{"compound": "Mg₂C₃ (magnesium sesquicarbide)", "space_group": "Pnnm, orthorhombic", "system": "+2% biaxial strain parallel to (001), zero out-of-plane strain", "method": "rSCAN", "electron effective mass m* [m_0]": 0.47}